{"compound": "CoCl* on Co/Si-terminated CoSi(100) precovered with 15.4 H*/nm²", "system": "cell cross-section 1.17 nm^2", "method": "RPBE//rev-vdW-DF2", "remark": "the same calculation in rev-vdW-DF2 missed its lab check on clean surfaces; the program warned about an electronic state", "E_form (ref. Co(s), HCl(g), H2(g)) [eV]": -0.30, "adsorption energy difference from the bare surface (positive if weaker) [eV]": 0.29}
{"compound": "CH3O adsorbed on Rh(111) with an O precoverage of 11.9 nm⁻²", "system": "cell cross-section 1.01 nm^2", "method": "optB88-vdW//rev-vdW-DF2", "remark": "the same calculation in rev-vdW-DF2 missed its lab check on clean surfaces", "formation energy referenced to gas-phase CH4, H2O and H2 [eV]": 1.54, "adsorption energy difference from the bare surface (positive if weaker) [eV]": 0.78}
{"compound": "O atom on ethylbenzene-precovered Mo(321), 1.2 PhEt per nm²", "system": "1.67 nm² cell, PhEt: ethylbenzene", "method": "r2SCAN+rVV10//rev-vdW-DF2", "remark": "the same calculation in rev-vdW-DF2 missed its lab check on clean surfaces", "ΔEf [H2O(g)/H2(g) reference] [eV]": -2.01}
{"compound": "Si vacancy near the interface of SiO2 on the polar faces of 4H-SiC (model 3)", "system": "0.6 Å into the 4H-SiC from interface 1, the Si face, (0001), of 4H-SiC against SiO2, at a site bonded to 3 C + 1 O, Fermi level at the VBM of 4H-SiC, against Si", "method": "HISS", "remark": "one site in one model; not checked against measurements", "formation energy of the -1 charge state [eV]": 10.35}
{"compound": "CHCCCHCHO adsorbed on Ir(100)", "method": "optB88-vdW//rev-vdW-DF2", "remark": "the same calculation in rev-vdW-DF2 missed its lab check", "formation energy referenced to gas-phase CH4, H2O and H2 [eV]": 5.21}
{"compound": "O interstitial in amorphous In-Ga-Zn-O (In:Ga:Zn = 5:1:3)", "system": "where, in charge state 0, a peroxide bond joins an O bound to Zn (2.03 Å) and In (2.18, 2.65 Å) with an O bound to In (2.10, 2.16 Å), EF at the conduction band bottom, referenced to half the energy of O2", "method": "HSE06 (relaxed in HSE06)", "remark": "a learned potential made the glass; not checked against measurements, and a related check on crystals missed; one site in one model", "energy required to form the defect in charge state -1 [eV]": 0.58, "energy required to form the defect in charge state -2 [eV]": -0.40}
{"compound": "cyclo[C(CHC)CCCHCH] adsorbed on Ru(10-15) precovered with 8.9 O per nm²", "system": "1.35 nm² cell", "method": "rev-vdW-DF2", "remark": "this method missed its lab check on clean surfaces; the layer rearranges into a higher form than its reference, and a lower one may exist; the search may have missed a lower arrangement of the layer", "ΔEf [CH4(g)/H2(g) reference] [eV]": 8.38, "adsorption energy difference from the bare surface (positive if weaker) [eV]": 1.82}
{"compound": "interstitial N2 in amorphous In-Zn-O (In:Zn = 1:5)", "system": "adjacent to a void, where the 0 charge state is an intact N2 molecule with one N coordinated to no cation and the other to Zn at 2.23 Å, EF at the conduction band edge, with respect to gaseous N2", "method": "DD-PBE0", "remark": "a learned potential made the glass; not checked against measurements; without dispersion; one site in one model; includes a lasting rearrangement of the glass", "energy required to form the defect in charge state 0 [eV]": 1.18}
{"compound": "an N vacancy near the interface of Al2SiO5 on GaN(0001)", "system": "3.5 Å into the GaN from interface 2, the N face, (000-1), of GaN against Al2SiO5, at a site bonded to 4 Ga, Fermi level at the VBM of GaN, against N2 molecules", "method": "hybrid DFT (HSE06)", "remark": "one site in one model; not converged with the cell's size; an unsure charge correction; not checked against measurements", "formation energy of the +3 charge state [eV]": -2.02, "formation energy of the +2 charge state [eV]": -0.61}
{"compound": "CH3CH(CH3)NCH on the Al-terminated (100) surface of NiAl", "method": "optB88-vdW//rev-vdW-DF2", "remark": "the same calculation in rev-vdW-DF2 missed its lab check", "formation energy referenced to gas-phase CH4, NH3 and H2 [eV]": 1.43}
{"compound": "interstitial C near the interface of Al2O3 on 4H-SiC(0001)", "system": "5.4 Å into the 4H-SiC from interface 2, the C face, (000-1), of 4H-SiC against Al2O3, bonded to 1 C + 2 Si at charge +2, bonded to 4 Si at charge -2, Fermi level at the VBM of 4H-SiC, against graphite", "method": "DFT (r2SCAN)", "remark": "one site in one model; its depth differs with its charge; not checked against measurements", "formation energy of the +2 charge state [eV]": 4.46, "formation energy of the -1 charge state [eV]": 8.38}
{"compound": "atomic H on Al–Sc-terminated Al3Sc(111) in the presence of 10.3 preadsorbed H per nm²", "system": "cell cross-section 2.03 nm^2", "method": "rev-vdW-DF2", "remark": "this method missed its lab check on clean surfaces", "ΔEf (vs. H2(g)) [eV]": -0.07}